the second transition state in the aqueous oxidation of the Ga-As bond of Ga(OH)2(H2O)-AsH2 (a cluster model of GaAs) by H2O2, 3 further explicit waters, etchant at 1 mol/L, multistep oxidation; at this point: Ga-O forms, As-O forms, Ga-As breaks and O-O breaks; B3LYP-D4/C-PCM; Ga–As_LG distance (LG: leaving group) 2.471 Å; imaginary frequency magnitude 498 cm-1; internuclear distance of the nascent Ga–O bond 3.133 Å; angle between the incoming and leaving groups at the reaction center 111 deg